Ag3Cu [#123], neutral vacant Ag site (Va_Ag) (site 1 of 4), 32-atom cell, Cu-rich; PBEsol; defect formation energy 1.3 eV
TaNb3W2C3 [#156], neutral vacant Nb site (Va_Nb) (site 3 of 3), 36-atom cell, from the pure elements; r²SCAN+SOC (remark: doubtful: it includes the strain energy of another functional's geometry); defect formation energy 4.3 eV
Ga6Al2NP7 [#6], neutral vacant Ga site (Va_Ga) (site 2 of 6), 32-atom cell, from the pure elements; HSE06 (remark: doubtful: it includes the strain energy of another functional's geometry); defect formation energy 5.4 eV
Nb8Pd [#139], neutral interstitial H atom (H_i), 27-atom cell, Pd-rich; HSE06 (remark: doubtful: it includes the strain energy of another functional's geometry); defect formation energy -0.5 eV
Al2AsSb [#26], neutral vacant As site (Va_As), 64-atom cell, from the pure elements; MACE-MPA-0 (machine-learned potential); defect formation energy 3.1 eV
In3Ga5N8 [#6], neutral vacant In site (Va_In) (site 1 of 3), 32-atom cell, from the pure elements; PBEsol; defect formation energy 6.0 eV
SrH2S2 [P-3m1], neutral Sr vacancy, 45-atom cell, from the pure elements; rVV10; defect formation energy 7.6 eV
NbRhP [#62], neutral vacant P site (Va_P), 24-atom cell, from the pure elements; MACE-MPA-0 (machine-learned potential); defect formation energy 2.9 eV
Ta4CrFe3 [P4/mmm], neutral Fe vacancy (site 1 of 2), 32-atom cell, from the pure elements; r²SCAN+rVV10; defect formation energy 2.1 eV
SbS [#164], neutral vacant S site (Va_S) (site 3 of 3), 36-atom cell, S-rich; rev-vdW-DF2; defect formation energy 1.6 eV
TaMnRuGa [F-43m], neutral Mn-on-Ru antisite, 32-atom cell, from the pure elements; PBEsol; defect formation energy 0.4 eV
Ti2WCo [P4/mmm], neutral Co vacancy, 32-atom cell, from the pure elements; MACE-MPA-0 (machine-learned potential); defect formation energy 2.1 eV
WMo2S3Se3 [#156], neutral vacant Mo site (Va_Mo) (next to 3 S and 3 Se), 36-atom cell, from the pure elements; HSE06+D3(BJ) (remark: doubtful: it includes the strain energy of another functional's geometry); defect formation energy 6.9 eV
Rb2PdI2Br4 [#139], neutral vacant Br site (Va_Br), 36-atom cell, from the pure elements; r2SCAN; defect formation energy 1.3 eV
CaLaAuGe [#216], neutral interstitial B atom (B_i), 32-atom cell, from the pure elements; PBEsol; defect formation energy 1.7 eV
Ga3As2Sb [#146], neutral vacant Ga site (Va_Ga) (site 1 of 4), 24-atom cell, from the pure elements; PBEsol; defect formation energy 2.1 eV